DFT results

| formula | space group | system | functional | remark | result |
|---|---|---|---|---|---|
| α-cristobalite SiO2(101) with 4.9 single silanols per nm² | - | band of the symmetric C-H stretch of CH3 bonded to N (6 modes per cell) at the reacting site after the step Ge-O-H* + Hf(NMe2)4 → Ge-O-Hf(NMe2)3* + HNMe2 (earlier: GeCl4 binds at O-H and loses Cl as HCl, then H2O replaces the grafted group's Cl with OH, releasing HCl (three times)), 1.6 nm² cell | PBEsol | not checked against measurements; the product may have lower forms | per-cell infrared absorption intensity for light polarized normal to the surface 76 km/mol |
| H-precovered GaN(0001), reaction site excepted | - | reaction N2H4(g) + CH3* → N2H3* + CH4(g) (exchange with a surface group; the molecule's H atom bonds to the surface group's C atom, and the rest of the molecule stays on the surface) at a surface Ga atom, 0.75 ML H coverage, H on an adjacent Ga, 1.05 nm² surface cell | r2SCAN+rVV10 | - | ZPE contribution to the surface reaction barrier E_a, referenced to the adsorbed reactant -0.18 eV; ZPE correction to the transition state energy, referenced to the separated reactants -0.07 eV; ZPE contribution to the adsorption energy of the precursor state before reaction 0.12 eV; ZPE contribution to the overall reaction energy, with reactants and products both at infinite separation -0.01 eV |
| amorphous 1:3:2 indium-gallium-zinc oxide | - | O atom (bonded to 1 In, 1 Ga and 2 Zn; 3.91 Å from the defect) at interstitial H (charge -1; as H on metal; nearest metals Zn at 1.8 Å, In at 2.0 Å, Zn at 2.6 Å, Ga at 2.8 Å and Ga at 2.9 Å) | r2SCAN | such values missed their lab check; a learned potential made the glass; usually not the lowest form at this charge | NQCC C_Q for ¹⁷O -3.12 MHz; η_Q 0.86 |
| Zn2SnO4 | P4122 | Na on Zn's site, on the 4a site with 6 O neighbours at a mean 2.12 Å, in the growth that favours it most, with chemical potentials relative to the elements of -2.42 eV for Na and -2.18 eV for Zn | r2SCAN with HSE06 band edges | not checked against measurements | E_f(q = +1, E_F = E_VBM) 2.24 eV; E_f(q = -1, E_F = E_VBM) 3.01 eV; defect formation enthalpy with the Fermi energy at midgap 1.37 eV |
| the reaction Ni(dmap)* → Ni* + dmap* on Al/Ni-terminated NiAl(110) precovered with 5.3 Al(CH3) per nm² | - | 0.94 nm² cell, dmap: 1-dimethylamino-2-propoxide | harmonic transition-state theory on rev-vdW-DF2 | this method missed its lab check on clean surfaces' barriers; the saddle has no imaginary mode on a rigid slab; a lower path may have been missed; DFT didn't follow the whole path | log10 of the rate constant of the forward reaction in s⁻¹ at 200 °C 8.3; log10 of the rate constant of the forward reaction in s⁻¹ at 300 °C 9.1; log10 of the rate constant of the forward reaction in s⁻¹ at 400 °C 9.7 |
| hydroxylated monoclinic ZrO2(-111), with 4.5 bridging OH per nm² | - | F atom (bonded to C, and to Zr of the surface) of intact adsorbed hexafluorobutadiene, coverage 0.75 per nm² | PBEsol ΔSCF on r2SCAN+rVV10 geometries | its lab check passed, but had no case like this | binding energy E_b of the fluorine 1s level with respect to the vacuum level of the surface without adsorbates (calibrated to one measured line) 691.38 eV |
| zinc blende Al0.75Sc0.25N with C on 2.08% of the anion sites and O on 2.08% of the anion sites | - | fully relaxed, single Al36Sc12CN46O SQS | r2SCAN+rVV10 | - | volume per cation 22.67 Å³ |
| o-hafnium oxide | Pca2_1, #29 | N_O, charge +2, at a 3-fold site of O, C1 symmetry, local vibrational mode: the only one, mainly a stretch of O-N | r2SCAN | its lab check passed, but had no case like this | ν_harm 951 cm⁻¹; ν̃_harm (¹⁴N → ¹⁵N at the defect's N) 934 cm⁻¹; ω_harm (¹⁶O→¹⁸O, one O at 1.41 Å from defect N) 928 cm⁻¹ |
| α-alumina | - | Ge_Al–La_Al, charge 0, spin 1/2, about C1 symmetry, nucleus: O with 3 Al at 1.84 to 1.98 Å, 1 Ge at 2.15 Å and 1 La at 2.82 Å, 2.15 Å from the atom with the most spin | HSE06 | this charge is never the stable one | oxygen-17 hyperfine interaction tensor eigenvalue closest to zero -119 MHz; principal component of A(¹⁷O) with the second-largest magnitude -119 MHz; oxygen-17 hyperfine interaction tensor eigenvalue farthest from zero -185 MHz; core contribution to the ¹⁷O Fermi contact term 16.5 MHz |
| H abstraction from Si2H6* forming SiH3SiH2* and H* on Ru(0001) functionalized with 2.5 acac per nm² | - | 1.59 nm² cell, acac: acetylacetonate | optB88-vdW//rev-vdW-DF2 | the same calculation in rev-vdW-DF2 missed its lab check on clean surfaces' barriers; an adsorbate has partly split | reverse activation energy relative to the separately adsorbed products 0.11 eV |
| amorphous 2:1:1 indium-gallium-zinc oxide | - | H atom (neighbours Ga at 1.70 Å (which has 4 O), In at 2.04 Å (2 O); nearest O at 2.54 and 2.68 Å) at an O vacancy holding one H (charge 0; as H on metal; the missing O was bonded to 1 In, 1 Ga and 1 Zn; nearest metals Ga at 1.7 Å, Zn at 1.9 Å, In at 2.5 Å, In at 3.7 Å and In at 3.9 Å) | r2SCAN | not checked against measurements; a learned potential made the glass; it may ionize in a larger cell; this form is never the stable one in HSE06 | one-third of the trace of the ¹H hyperfine tensor 80.8 MHz; principal ¹H hyperfine coupling constant of least magnitude 75.4 MHz; ¹H hyperfine coupling tensor principal component (intermediate in magnitude) 77.2 MHz; ¹H A-tensor principal value (largest by absolute value) 89.8 MHz |
| monolayer HfSSe on monolayer ZrS2, S-Hf-Se from the bottom, in the stacking halfway between AbC AbC and AbC BcA | - | stacking order: bottom → top, anions: uppercase, in-plane lattices: strained to match | HSE06-D3(BJ) on r2SCAN+rVV10 geometries | not checked against measurements; sensitive to the layer spacing, which this method didn't relax | total energy referenced to the AbC AbC stacking order 34.79 meV per unit cell |
| amorphous oxide of Ga and Zn in the atomic ratio 1:2 | - | Ga atom (bonded to 4 O and 1 H; to 4 O without the defect; 1.79 Å from the defect) at interstitial H (charge -1; as H on metal; nearest metals Zn at 1.7 Å, Ga at 1.8 Å, Ga at 2.7 Å, Zn at 2.8 Å and Zn at 3.0 Å) | r2SCAN | not checked against measurements; a learned potential made the glass; usually not the lowest form at this charge; includes a lasting rearrangement of the glass; without the cell's charged background, about 0.2 eV higher per unit of positive charge; with the core hole its sign may differ | Ga 1s XPS binding energy shift (initial-state approximation) referenced to the mean of all Ga sites in the defect-free film 0.25 eV; initial-state Ga 1s core-level shift (CLS) from the same atom's binding energy in the pristine structure 0.16 eV |
| 4H-SiC | P63mc | B on C's site next to P on C's site, 4H polytype, charge 0, on the C site with 4 Si at 1.89 Å and the C site with 4 Si at 1.88 to 1.90 Å, atom: P with 4 Si at 2.14 to 2.15 Å, part of the defect | PBEsol ΔSCF on r2SCAN geometries | such values missed their lab check, which had only other elements | P 2p BE shift referenced to the phosphorus-on-silicon defect with charge +1 -3.35 eV |
| amorphous In-Ga oxide (In:Ga = 2:1) | - | In atom (bonded to 6 O at 2.06 to 2.42 Å), defect-free, quenched sample 4 | r2SCAN with semicore states | such values missed their lab check, which had only other elements; a learned potential made the glass; the sign means little, as η is near 1 | nuclear quadrupole interaction constant C_Q(¹¹⁵In) 269 MHz |
| B3 aluminum arsenide | - | C_As–Te_As, charge state 0, Cs symmetry | HSE06 at r2SCAN's lattice | further local modes may be missing | ⟨d(C–Al)⟩ (defect C, 4 neighbors, 64-site cell, 1 k-point) 2.019 angstrom |
| the reaction ZrCpCl3* + H* → ZrCpCl2* + HCl* on Al-terminated D023-ZrAl3(110) | - | - | r2SCAN+rVV10//rev-vdW-DF2 | this method puts whole depositions too far uphill | ΔE_rxn (species adsorbed separately) 1.46 eV |
| F-modified Al(111) (10.9 F nm⁻² added to the bare surface) | - | recoil ejection of AlF from the surface, single-trajectory MD, 8.323 eV recoil of the whole AlF group along the outward surface normal, 4 Al-F bonds to the surface, Al 1.55 Å below the highest atom, 0.83 nm² cell, 0 K, departing fragment including ligands taken along by the kicked atoms and excluding any that broke off | r2SCAN molecular dynamics | - | departing fragment's kinetic energy normal to the surface at 152.04 fs 0.47 eV; departing fragment's kinetic energy normal to the surface at 194.54 fs 0.22 eV |
| ZnF2(110) with an extra ZnF2 formula unit | - | reaction ZnBr* + F* + SiBr4(g) → ZnBr2* + SiFBr3(g) at the added Zn atom (originally bonded to 5 F), simulation cell with a 1.65 nm² cross-section parallel to the surface | RPBE//r2SCAN+rVV10 | not checked against measurements | reaction energy ΔE for taking up the ligand -0.76 eV |
| unsupported 6-cation-layer Hf0.5Zr0.5O2 (001) slab cleaved from the antipolar Pbca phase | - | indexed on a 10.0 × 5.2 × 5.1 Å cell, Hf and Zr in alternate planes, bare, doped with 1 Si for Hf per 53 Å² cell, dopants in the second cation layer | r2SCAN+rVV10 | not checked against measurements | mean doping-induced bond-vector change in cation layer 1 from the dopant-side face 0.57 angstrom; mean doping-induced bond-vector change in cation layer 2 from the dopant-side face 0.46 angstrom; mean doping-induced bond-vector change in cation layer 3 from the dopant-side face 0.09 angstrom; mean doping-induced bond-vector change in cation layer 4 from the dopant-side face 0.02 angstrom; mean doping-induced bond-vector change in cation layer 5 from the dopant-side face 0.01 angstrom; mean doping-induced bond-vector change in cation layer 6 from the dopant-side face 0.00 angstrom |
| luzonite Ga3AlAs4 | P-43m | interstitial Zn, an ordered alloy | DD-RSH-CAM | a lower state may be missing; the guest may have taken a host atom's site; this method missed its lab check | ε(0/2+) − E_v 0.94 eV; E_c − ε(0/2+) 0.95 eV |
| tetragonal Ti2N (dititanium nitride) | P4_2/mnm, #136 | Cl_i, Cl at its most stable position, relative to Cl2 gas | r2SCAN+rVV10 on rescaled r2SCAN geometries | not checked against measurements; the lowest interstitial has a host atom off its site, which may take a high barrier to reach; in the undisturbed crystal it would dissolve less, bind to vacancies more strongly and perhaps move faster | E_sol (no ZPE) 1.37 eV; E_sol incl. r2SCAN ZPE 1.43 eV |
| atomic O on the N-terminated ε-TaN(10-11) surface | - | 1.2 O atoms/nm², most stable site | RPBE on rescaled rev-vdW-DF2 geometries | the same calculation in rev-vdW-DF2 missed its lab check on pure metals | energy of adsorption per O atom from H2O gas with release of H2 gas (negative for an exothermic process) -1.96 eV |
| cubic gallium arsenide | - | Ga_As–S_As, charge +1, spin 1, about Cs symmetry, nucleus: As with 4 Ga at 2.45 to 2.47 Å, 4.02 Å from the atom with the most spin, mean of 2 alike | r2SCAN on HSE06 geometries | the ground state is unsure; the isotropic part lacks core polarization; in a test radical the isotropic part was over 25% off the all-electron value | A_iso(⁷⁵As) 22.9 MHz; axial component T of the As-75 hyperfine tensor (A∥ = a_iso + 2T) 11.9 MHz |
| hydroxylated (001) face of anatase-phase TiO2 bearing 4.7 terminal OH groups per square nanometer | - | surface O atom (bonded to H and 2 Ti; 1.1 Å below the adsorbate-free surface's top heavy atom) beside the adsorbed product of the step O-H* + TiCl4 → O-TiCl3* + HCl, surface coverage 0.78 nm⁻² | HSE06 ΔSCF on r2SCAN+rVV10 geometries | its lab check passed, but had no case like this; the real surface's full reconstruction is left out; the product may have lower forms | binding energy E_b of the oxygen 1s level with respect to the vacuum level of the surface without adsorbates (calibrated to one measured line) 537.05 eV; ΔE_B(O 1s) relative to the substrate line 1.30 eV |
| p(2×1)-O/Mo(110) (0.5 ML, threefold hollow) | - | C atom (bonded to 2 H, N and C; one of 4 alike) of intact adsorbed Hf(NEtMe)4, surface coverage 0.55 nm⁻² | RPBE ΔSCF on r2SCAN+rVV10 geometries | not checked against measurements; at best metastable, as a reacted form is lower | core-level C 1s binding-energy shift (relative to C bonded to 2 H, N and C in gaseous Hf(NEtMe)4, after adding the adsorbate-free surface's work function) -0.97 eV |
| substitutional Cl at an Al site of the coincidence interface joining Al-terminated θ-phase CuAl2(001) to N-terminated WC-structured TaN(0001) | - | 1 solute per 1.08 nm², 3:15 surface unit cell match, twist angle 15°, TaN strain 0.1% and -3.7% | r2SCAN | this method missed its lab check; an idealized interface, with no sites tried inside the TaN; may depend strongly on the coverage; a lower, rearranged form isn't counted; the conductor would break within itself first; the fracture surfaces are metastable | Rice-Wang strengthening energy per solute atom (positive = strengthening, negative = embrittling), solute remaining on the CuAl2 surface -2.16 eV; shift in the work of separation per unit interface area due to segregation, for cleavage leaving the solute on CuAl2 -0.32 J/m^2 |
| amorphous In-Ga-Zn oxide (In:Ga:Zn = 10:1:1) | - | O atom (bonded to 2 In and 1 Ga; 2.55 Å from the defect) at an O vacancy holding one H (charge +1; as H on metal; the missing O was bonded to 1 In, 1 Ga and 1 Zn; nearest metals Ga at 1.8 Å, Zn at 2.0 Å, In at 2.2 Å, In at 3.3 Å and In at 3.7 Å) | HSE06 on r2SCAN geometries | such values missed their lab check; a learned potential made the glass; the structure isn't a minimum in HSE06 | NQCC C_Q for ¹⁷O 5.01 MHz |
| HF* → F* + H* on Co/Si-terminated CoSi2(110) | - | - | rev-vdW-DF2 | not checked against measurements | ΔE_rxn (species adsorbed separately) -1.23 eV |
| zinc-blende SiGe | F-43m | Ag on Si's site, an ordered alloy, charge +1, spin 1, about Cs symmetry, nucleus: Si with 4 Ge at 2.40 Å, 10.05 Å from the atom with the most spin, mean of 2 alike | PBEsol on HSE06 geometries | the isotropic part lacks core polarization | ²⁹Si isotropic hf coupling (A_xx + A_yy + A_zz)/3 -3.75 MHz; ²⁹Si dipolar hyperfine coupling T (A∥ = a_iso + 2T) -1.17 MHz |
| CH3CH2OH adsorbed on Ir(111) precovered with 1.9 hfac per nm² | - | 1.61 nm² cell, hfac: hexafluoroacetylacetonate | rev-vdW-DF2 | - | minimum bond length from adsorbed-species oxygen to surface iridium 2.17 angstrom; maximum C-H bond length within the adsorbate 1.11 angstrom; C–C bond length in the adsorbate 1.51 angstrom; adsorbate C–O bond length 1.47 angstrom; adsorbate O–H bond length 1.00 angstrom |
| fluorinated (010)-oriented beta-phase Ga2O3, fluorine areal density 11.6×10¹⁴ cm⁻² | - | reaction Ga(NH2)3* → Ga vacancy + Ga(NH2)3(g) at a top Ga atom (originally bonded to 3 F and 2 O), simulation cell with a 1.37 nm² cross-section parallel to the surface | rev-vdW-DF2//r2SCAN+rVV10 | not checked against measurements; a state may be metastable; the surface is metastable, as it has a lower form | energy to desorb the etch product 5.51 eV |